Calculated properties

When LaHBrI (R3m) (with the lattice vectors of LaFBrI) is calculated with LDA, the calculated E$_{g}$ (direct) is 3.137 eV.
When Au$_{2}$Tl$_{2}$I$_{3}$Br$_{5}$ (P1) (ε$_{biax}$ = +3% in the (001) plane) is calculated with DD-r²SCANH, the calculated E$_{g}$ (direct) is 1.674 eV.
When CsNa$_{2}$P (Pmmn) is calculated with r²SCAN0, the calculated E$_{g}$ (direct) is 1.890 eV.
When GaAl$_{2}$PAs$_{2}$ (I-4m2) is calculated with LDA, the calculated E$_{g}$ (direct) is 1.360 eV.